Simulation summary

Crystal	Symmetry	Method	Remark	Enthalpy of mixing ΔH_mix from the I4/m end members Ga2Se5 and Ga2S5 [meV per atom]
Ga2SeS4	I4/m	HSE06	doubtful: the cell and its end members may not have kept one structure	-82.99